First-principles data

monoclinic ZrNb₂N₃ in P2/m by DFT-r2SCAN -> energy of formation -1.43 eV per atom
monoclinic Zr₃Sr₅Si₈ in C2 by DFT-PBE -> energy of formation -0.39 eV per atom
rhombohedral AlSc₄N₅ in R3̄m by PET-OMAD-S (machine-learned potential) -> energy of formation -1.92 eV per atom
monoclinic PdTi₂ZrSi₄ in Pm by PET-OMat-S (machine-learned potential) -> energy of formation -0.61 eV per atom